Simulation summary

formula; symmetry; system; method; remark; result
NaInSeTe; Cc; neutral Se vacancy, 32-atom cell, from the pure elements; DFT-r2SCAN; -; E_form 2.07 eV
triclinic CaCuW2O8; P-1, No. 2; neutral oxygen vacancy (VO) (site 3 of 4), 36-atom cell; HSEsol; doubtful; computed maximum gap around the Fermi energy 1.492 eV